one-shot HSE06 on r²SCAN+rVV10 orbitals and geometries predicts that a vacuum-separated HfO2 (111) slab containing 8 cation planes and constructed from the non-centrosymmetric orthorhombic structure (space group Pca2_1) (polar axis c, with 1 × (OH⁻ added on the positive face and H⁺ added on the negative face) per 45 Å² cell) (remark: this method missed its lab check; sensitive to the arrangement of H; the k-mesh can miss a band edge) has an ionization energy from the bulk VBM at the positive polar surface of 7.88 eV and an E_vac − E_VBM(bulk) at the negative polar surface of 7.17 eV.